formula  space group  case  theory  remark  result
the gas-phase reaction Hf(CH3)2Cp2 + SiF(OH)(OSiH3)2 → Hf(OSiF(OSiH3)2)(CH3)2Cp + CpH  -  second reactant: a molecular model of a silanol beside a fluoride; surface modeled: silica  ωB97X-D3(BJ)  -  length of the first reactant's hafnium–carbon bond undergoing reaction 2.50 Å; MBO of the reacting Hf–C bond in reactant 1 1.67; Hirshfeld atomic charge on hafnium in reactant 1 0.53 e; H–O bond length (reacting bond, second reactant) 0.96 Å; Mayer bond order of the second reactant's reacting hydrogen–oxygen bond 0.93
amorphous In-Ga-Zn oxide (In:Ga:Zn = 2:1:3)  -  Zn atom (neighbours O at 1.86, 1.86 and 1.98 Å; nearest metal Zn at 3.01 Å; 2.18 Å from the defect) at an O vacancy (charge +1; the missing O was bonded to 2 In, 1 Ga and 1 Zn; nearest metals In at 1.9 Å, Zn at 2.2 Å, Ga at 2.3 Å, In at 2.8 Å and Zn at 3.7 Å)  HSE06 on r²SCAN geometries  not checked against measurements; a learned potential made the glass; the isotropic part lacks core polarization; this form is never the stable one in HSE06  isotropic part of the ⁶⁷Zn hyperfine interaction 7.4 MHz; ⁶⁷Zn HFC tensor principal value of least magnitude 2.3 MHz; principal ⁶⁷Zn hyperfine coupling constant of intermediate magnitude 4.7 MHz; principal ⁶⁷Zn hyperfine coupling constant of largest magnitude 15.2 MHz
reaction Si(CH3)2(N(C(CH3)(NCH3))(CH3))* → Me-amd* + Si(CH3)2* on Ir(111)  -  Me-amd: N,N'-dimethylacetamidinate  optB88-vdW//rev-vdW-DF2  not checked against measurements  ΔEr (each adsorbed species calculated separately) -0.37 eV
diamond cubic Si  Fd-3m  O on Si's site, charge 0, C2v symmetry, local vibrational mode: the highest of 2, an asymmetric Si-O-Si stretch  HSE06 at r²SCAN's lattice  -  harmonic wavenumber for a supercell of 64 lattice sites with single-k-point sampling 836 cm-1